With LDA (VWN), we obtain for ZrGeSSe3 [P1] (remark: doubtful: it includes the strain energy of another functional's geometry) a mixing enthalpy with respect to P1̄ Zr₂SSe₃ and P1̄ Ge₂SSe₃ of 61.50 meV atom⁻¹.